When V3Ru3Pt2 (space group Pmmm) is calculated with r2SCAN, the average QTAIM charge of V is 1.19 e, the average QTAIM charge of Ru is -0.37 e and the average QTAIM charge of Pt is -1.24 e.
When monoclinic Ir₅Rh₂La₁₂ (space group C2/m, no. 12) is calculated with r2SCAN, the minimum lanthanum–iridium bond distance d_min is 2.79 angstrom and the minimum lanthanum–rhodium bond distance d_min is 2.83 angstrom.
When monoclinic V₂RbCs₃O₇ (space group C2/m, no. 12) is calculated with HSE06, the calculated energy band gap is 5.18 eV.
When tetragonal CuNi₂Fe (space group I4/mmm, no. 139) is calculated with r2SCAN, the saturation magnetisation μ_0M_s is 1.11 T and the spin polarization at E_F is -43 %.